First-principles data

r2SCAN+rVV10 gives a 6-atom Mn cluster on monolayer 1T-HfS2 (lowest flat-lying form) (remark: the flat form isn't level) a d_min(Mn-Mn) in the cluster of 2.65 Å, a nearest-neighbor distance to a surface S atom of 2.25 Å, an overall charge state of the cluster from Bader charge analysis of 3.50 e, a net spin magnetisation of the cluster by Hirshfeld partitioning of 5.7 Bohr magnetons and a cluster/support interaction energy with the isolated cluster kept at its adsorbed geometry (positive for attraction) of 8.19 eV. DFT-PBEsol gives Mn_2 on clean tetragonal W₂N(001) (β-Mo₂N structure) (most stable structure found, including reactions with the surface) (remark: it reacts with the surface, and a lower structure may well be missing; its magnetic state differs between methods; the surface is metastable, as it has a lower form) a d_min(Mn-Mn) in the cluster of 2.54 Å, a nearest-neighbor distance to a surface N atom of 1.80 Å, an overall charge state of the cluster from Bader charge analysis of 0.22 e, a net spin magnetisation of the cluster by Hirshfeld partitioning of 3.4 Bohr magnetons and a cluster/support interaction energy with the isolated cluster kept at its adsorbed geometry (positive for attraction) of 7.87 eV.